DFT results

* (0001) In₃Rh₂ surface [P3̄m1, trigonal], 5.5 Å slab: GGA-PBEsol surface energy 1.10 J/m²
* (010) MoPt2-type Pt₂W surface, 5.9 Å slab: EAM (force field) surface energy 2.12 J/m²
* CaMgIn [P-62m], (10-10) surface, 6.9 Å film: HSE (remark: doubtful: it includes the strain energy of another functional's geometry) surface energy 0.86 J/m²
* (110) B2 PtSc surface, 6.9 Å slab: r2SCAN+SOC (remark: doubtful: it includes the strain energy of another functional's geometry) surface energy 1.28 J/m²
* (110) FeNi₅ surface [P4/mmm, tetragonal], 3.5 Å slab: r2SCAN+rVV10 surface energy 2.76 J/m²
* (010) O₃PdRa₂ surface [Immm, orthorhombic], 8.2 Å slab: r²SCAN surface energy 0.87 J/m²
* (110) CoNiRu surface [I4mm, tetragonal], 10.8 Å slab: GGA-PBEsol surface energy 2.96 J/m²
* (101̄1) AlFe₃Ge surface [R3̄m, rhombohedral], 16.8 Å slab: GGA-PBEsol surface energy 2.12 J/m²
* (101) Ba₂Cu₃O₆Tm surface [P4/mmm, tetragonal], 3.6 Å slab: SevenNet-l3i5 (machine-learned potential) surface energy 0.74 J/m²
* (010) Rh₅V surface [Cmmm, orthorhombic], 5.6 Å slab: GGA-PBEsol surface energy 2.50 J/m²
* CaTl3 [Pm-3m], (311) surface, 8.6 Å film: vdW-DF-C09 (remark: doubtful: it includes the strain energy of another functional's geometry) surface energy 0.72 J/m²
* TiTaMo2 [P4mm], (110) surface, 4.4 Å film: mBEEF (remark: doubtful: it includes the strain energy of another functional's geometry) surface energy 2.53 J/m²